Simulation summary

Q: What does TASK give for In_i point defect near the interface of a-HfO₂ on a-In₃GaZn₂O₈ (in a-HfO₂, 0.5 Å from interface 1, nearest neighbours 5 O (q = +3) and 5 O + 1 Zn (q = +1)) (remark: one site in one model; shallow levels aren't counted; includes a wider rearrangement of the stack; the defect moves or rebonds away from this site)?
A: The stable charge with the Fermi level at the VBM of amorphous In3GaZn2O8 is 3 e and the stable charge with the Fermi level at the CBM of amorphous In3GaZn2O8 is 1 e.